Computed values

1. 4H-SiC (space group P63mc), Cl on C's site next to interstitial H, 4H polytype, charge -1, spin 1/2, on the hexagonal site of C, about C1 symmetry, nucleus: Cl with 3 Si at 2.15 to 2.47 Å, part of the defect, 2.47 Å from the atom with the most spin: DD-PBE0 on HSE06 geometries quadrupolar coupling constant CQ of chlorine-35 -18.8 MHz, site spin magnetisation (Voronoi-cell integration) 0.020 electrons